DFT results

When Bi substituting for Si in Ti2CSi [P63/mmc] (1 in 8) is calculated with r2SCAN+rVV10, the density of states within about 0.4 eV of the Fermi level is 0.385 states/eV per atom. When substitutional zirconium on the strontium site in tetragonal strontium ruthenium rhodium phosphide (SrRuRhP2) [I-4m2, no. 119] (on 1 of 5 sublattice sites) is calculated with r²SCAN, the density of states within about 0.4 eV of the Fermi level is 0.397 states/eV per atom. When V3Mn2Fe [P4/mmm] is calculated with optPBE-vdW, the density of states within about 0.4 eV of the Fermi level is 0.997 states/eV per atom, the spin polarisation near the Fermi level is 14.36 % and the largest spin moment on one atom is 1.314 μB. We ran PBEsol on Ba5Sr4Ca4 [P-1] and found that its density of states within about 0.4 eV of the Fermi level is 1.389 states/eV per atom.